Calculated properties

Calculations on Ga at the As site near the cation-terminated In0.5Ga0.5As(001) interface with Al2O3 on top (d = 8.0 Å from interface 1 on the In0.5Ga0.5As side, upper In0.5Ga0.5As (001) face with cation termination contacting Al2O3, 2×Ga + 2×In coordination) with HISS (remark: one site in one model; the same calculation in HSE06 missed its lab check) yield a transition level above valence band of In0.5Ga0.5As (+1/0) of 0.00 eV and a transition level above valence band of In0.5Ga0.5As (0/-1) of 0.54 eV.
Calculations on interstitial H near the pseudomorphic In0.5Ga0.5As/InP(001) interface (3.1 Å into In0.5Ga0.5As from interface 1, bonded to 1 As in charge state +1 and to 1 Ga in charge state -1) with HSE06 (remark: one site in one model; one charge is only metastable; its depth differs with its charge; this method missed its lab check) yield a transition level above valence band of In0.5Ga0.5As (+1/-1) of 0.79 eV, a transition level below conduction band of In0.5Ga0.5As (+1/-1) of -0.27 eV, a transition level above valence band of InP (+1/-1) of 1.25 eV and a transition level below conduction band of InP (+1/-1) of 0.07 eV.